Calculated properties

interstitial H in amorphous InGaZnO₄ (cooling rate of 3 × 10¹² K/s), 168-atom model no. 1, E_F = E_CBM, chemical potential from ½H₂ by hybrid DFT (HSE06) (remark: a learned potential made the glass; not checked against measurements; includes a lasting rearrangement of the glass) → lowest formation energy over all sites for a hydroxyl next to two trapped electrons at charge -1 0.24 eV